Calculated properties

Calculations on Y2NiB10 (space group Pbam) with r²SCAN yield a ρλ along the worst axis of 33.5 ×10⁻¹⁶ Ω m².
Calculations on Mn4AuGeC2 (space group P-6m2) with r²SCAN yield a ρλ along the worst axis of 46.2 ×10⁻¹⁶ Ω m².